{"compound": "IGZO (InGaZnO₄)", "space_group": "P2/m", "system": "Ga(Zn)-v(Zn) pair, Ga and Zn ordered in rows, charge 0, spin 1/2, about Cs symmetry, nucleus: In with 6 O at 2.14 to 2.22 Å, 3.98 Å from the atom with the most spin", "method": "PBEsol on HSE06 geometries", "remark": "this charge is never the stable one; the isotropic part lacks core polarization", "¹¹⁵In isotropic hyperfine constant [MHz]": -13.9, "axial component of the ¹¹⁵In hyperfine tensor, (A∥ − a_iso)/2 [MHz]": -0.16}
{"compound": "bixbyite indium(III) oxide", "system": "point defect Oᵢ, charge +1, spin 1/2, about C1 symmetry, nucleus: In with 5 O at 2.07 to 2.20 Å, 2.92 Å from the atom with the most spin", "method": "HSE06 hybrid DFT", "remark": "the isotropic part lacks core polarization", "¹¹⁵In isotropic hyperfine constant [MHz]": -4.08, "axial component of the ¹¹⁵In hyperfine tensor, (A∥ − a_iso)/2 [MHz]": 1.74}
{"compound": "ZB indium phosphide", "system": "point defect v(In), charge -1, spin 1, about C2v symmetry, nucleus: In with 4 P at 2.56 Å, 4.8 Å from the atom with the most spin, mean of 6 alike", "method": "HSE06 hybrid DFT", "remark": "a lower, rearranged state exists; the ground state is unsure; the isotropic part lacks core polarization", "¹¹⁵In isotropic hyperfine constant [MHz]": -6.93, "axial component of the ¹¹⁵In hyperfine tensor, (A∥ − a_iso)/2 [MHz]": -0.19}